When an O atom (bonded to 4 Zn at 1.92 to 2.02 Å) (the higher in coupling of 2 such) in non-crystalline In-Zn oxide of metal composition In:Zn = 1:5 (defect-free, quenched sample 2) is calculated with r2SCAN meta-GGA (remark: such values missed their lab check; a learned potential made the glass), the C_Q(¹⁷O) is 1.69 MHz and the quadrupolar asymmetry is 0.37.